DFT results

V_Sr⁰ in hexagonal SrPdAg4 (P-6m2, hexagonal) (36-atom cell, chemical potentials of the pure elements) was studied in MACE-MPA-0 (machine-learned potential), where its ΔE_f equals 2.93 eV.

V_Sb⁰ (site 3 of 4) in monoclinic SnGeSb4Te8 (Pm, monoclinic) (28-atom cell, chemical potentials of the pure elements) was studied in DFT-r2SCAN (remark: doubtful: it includes the strain energy of another functional's geometry), where its ΔE_f equals 0.80 eV.

Within r²SCAN+rVV10, V_Hf⁰ in tetragonal HfNi2ZnAl4 (I4/mmm, tetragonal) (32-atom cell, chemical potentials of the pure elements) is found to have a ΔE_f of 2.83 eV.

Within SevenNet-l3i5 (machine-learned potential), a neutral Ta vacancy (8-fold site) in Ta4Mn5Al (P4/mmm) (40-atom cell, from the pure elements) is found to have a ΔE_f of 3.16 eV.

In_i⁰ in cubic Sc6In2O (Fm-3m, cubic) (36-atom cell, chemical potentials of the pure elements) was studied in DFT-HSE06 (remark: doubtful: it includes the strain energy of another functional's geometry), where its ΔE_f equals 2.58 eV.

Within SevenNet-0 (machine-learned potential), a neutral Ni vacancy (next to 8 Mn and 4 Ni) in Mn5PtNi6 (Pmmm) (24-atom cell, from the pure elements) is found to have a ΔE_f of 1.06 eV.

V_Al⁰ in monoclinic Hf3Rh2NiInAl2 (Cm, monoclinic) (27-atom cell, chemical potentials of the pure elements) was studied in DFT-PBEsol, where its ΔE_f equals 3.07 eV.

V_La⁰ (next to 1 In and 5 Te) in tetragonal La5InTe4 (I4/m, tetragonal) (30-atom cell, chemical potentials of the pure elements) was studied in DFT-HSE06 (remark: doubtful: it includes the strain energy of another functional's geometry), where its ΔE_f equals 2.56 eV.